Q: What does r²SCAN+rVV10 give for a Cl atom (in C2H5Cl3Ta; bonded to Ta; accepting an H bond from O; one of 3 alike) of the adsorbed product of the step O-TaCl4* + BEt3 → O-TaEtCl3* + BEt2Cl (earlier: TaCl5 binds at O-H and loses Cl as HCl) on α-cristobalite SiO$_{2}$(101) with 4.9 Q³ silanols/nm² (adsorbate coverage of 0.61 per nm²) (remark: the product may have lower forms)?
A: The Cl–Ta bond length is 2.36 angstrom, the H···A contact length of the accepted hydrogen bond (D = O) is 2.28 angstrom and the vertical offset Δz from the highest non-H atom of the pre-adsorption surface is 1.1 angstrom.